| compound | system | functional | remark | result |
|---|---|---|---|---|
| Cu diffusion in Ru (bulk) | - | rev-vdW-DF2 | the same calculation in r2SCAN missed its lab check | sum of migration energy and any defect formation energy 4.75 eV |
| H diffusion in bulk Mo | - | r2SCAN+rVV10 | the same calculation in r2SCAN missed its lab check | sum of migration energy and any defect formation energy 0.17 eV |
| Re diffusion along the Σ5 (310)[001] symmetric tilt grain boundary in fcc Rh | - | RPBE | the same calculation in r2SCAN missed its lab check | [001] diffusion activation energy, migration plus any defect formation 1.43 eV; [1-30] diffusion activation energy, migration plus any defect formation 1.84 eV |
| F diffusion in W (bulk) | - | RPBE | the same calculation in r2SCAN missed its lab check | sum of migration energy and any defect formation energy 1.14 eV |
| nitrogen volume diffusion in crystalline fcc silver | - | RPBE | the same calculation in r2SCAN missed its lab check | sum of migration energy and any defect formation energy 0.50 eV |
| Mg diffusion along the Σ13 (320)[001] symmetric tilt grain boundary in fcc Cu | - | RPBE | the same calculation in r2SCAN missed its lab check | [001] diffusion activation energy, migration plus any defect formation 1.23 eV; [2-30] diffusion activation energy, migration plus any defect formation 1.53 eV; activation energy difference relative to bulk diffusion, along the easiest direction -0.31 eV; segregation-corrected activation energy difference, Q_gb + E_seg − Q_bulk (easiest direction) -0.93 eV |
| As diffusion along the Σ11 [1-10] symmetric tilt boundary with a (113) boundary plane in fcc Ir | - | DFT-r2SCAN | this method missed its lab check | [1-10] diffusion activation energy, migration plus any defect formation 2.56 eV |
| O diffusion along the coincidence interface of Cu(111) with Ta-terminated trigonal Ta2N(0001) | 13:9 coincidence cell, rotation angle 13.9°, Ta2N strained by -1.2% and -1.2% | DFT-PBEsol | the same calculation in r2SCAN missed its lab check; an idealized interface | [-101] diffusion activation energy, migration plus any defect formation 1.38 eV; [1-21] diffusion activation energy, migration plus any defect formation 1.38 eV; activation energy difference relative to bulk diffusion, along the easiest direction 0.81 eV; segregation-corrected activation energy difference, Q_gb + E_seg − Q_bulk (easiest direction) -1.70 eV |